rev-vdW-DF2//r2SCAN+rVV10 gives octafluorocyclobutane adsorbed on α-cristobalite SiO2(101) with 4.9 single silanols per nm² (not dissociated, surface concentration 0.61E14 cm-2) (remark: the same calculation in r2SCAN+rVV10 missed its lab check) an adsorption energy (negative if bound) of -0.33 eV.